Simulation summary

formula & symmetry & case & method & remark & DOS near EF (about ±0.4 eV) [states/eV per atom] \\
\hline
FeCo2NiSe6 & R3 & - & LDA & - & 0.699 \\
Ag2CuTiS4 & I-42m, no. 121 & - & r²SCAN+D3(BJ)-ATM & doubtful: the average over energy may be far from the value at the Fermi level itself, and can even change the other way & 0.535 \\
CePdSb2 & P4/nmm, no. 129 & - & HISS & - & 0.624 \\
Pt8GaCu7 & P2/m, no. 10 & distant dopant pair & r2SCAN & - & 0.461 \\